| compound | symmetry | system | functional | d_min(Ru–Ru) [Å] |
|---|---|---|---|---|
| O12 Ru1 Y7 | P1 | middle dopant–dopant configuration | r2SCAN | 3.865 |
| Ru1 Si11 Ti6 | P1 | two solute atoms far from each other | r2SCAN | 3.969 |